HfNb2VC4 (P4/mmm, tetragonal) | PET-MAD-S 1.6 (machine-learned potential) (remark: without LO-TO splitting) | highest Γ-point phonon frequency 677 1/cm
Ag2AuAsSe4 (I-4, tetragonal) | DFT (PBEsol) (remark: without LO-TO splitting) | highest Γ-point phonon frequency 227 1/cm
hexagonal InGaO3, shear strain of +2.25% between the [0001] and [11-20] directions | DFT (r2SCAN) (remark: without LO-TO splitting) | highest Γ-point phonon frequency 674 1/cm
Co2Si (P-62m, hexagonal) | DFT (PBEsol) (remark: without LO-TO splitting) | highest Γ-point phonon frequency 517 1/cm